* methyl-terminated amorphous SiO2 with residual OH (2.8 Si-CH3 and 1.4 OH per nm²), a model of SiOCH, reaction OH* + Si(nBu)(OH)3 → C4H11O3Si* + H2O (Si(nBu)(OH)3 = butyltrihydroxysilane), at a gas pressure of 10 Pa, in a 1.45 nm² simulation cell: transition-state theory on rev-vdW-DF2//r2SCAN+rVV10 (remark: this method missed its lab check on sticking probabilities; one patch of a glass that a learned potential made; the slab may have a lower form; with estimated vibrations) log10 of the net rate per site in s⁻¹, ignoring competing reactions (150 °C) -8.0, log10 of the net rate per site in s⁻¹, ignoring competing reactions (250 °C) -7.1, log10 of the net rate per site in s⁻¹, ignoring competing reactions (350 °C) -6.5, log10 of the net rate per site in s⁻¹, ignoring competing reactions (450 °C) -6.0